Simulation summary

ordered Sr3Si0.5Ge0.5O (No. 31) by HSE06 => calculated band-gap energy 0.85 eV